Simulation summary

LiNb2O5 (01-2) surface in P1; r2SCAN (remark: may be polar); surface energy 0.91 J m-2
SrBiO3 in R3; strained cells' levels (r2SCAN, without spin-orbit coupling); CBM deformation potential E_def 4.0 eV
Ba2Hf7O16 (11-23) surface in R-3; r2SCAN; ionization energy 6.34 eV
cadmium diarsenide in I4122; TASK; computed Eg^dir − Eg (TASK) 0.77 eV